Simulation summary

free-standing ZrO2 slab (parent phase: polar orthorhombic Pca21, orientation: (001), cation layers: 2), polar axis c, bare, faces named by its polarization as cut
functional: r²SCAN+rVV10
remark: not checked against measurements; the film left that phase as it relaxed, and what it became depends on the search
surface excess stress per side of the slab, parallel to the 5.06 Å cell axis (negative if compressive): 0.77 N/m
excess stress per surface transverse to the 5.06 Å cell edge (positive values tensile): 1.60 N/m
magnitude of the excess stress σ_xy per face (x along the 5.06 Å cell edge): 4.68 N/m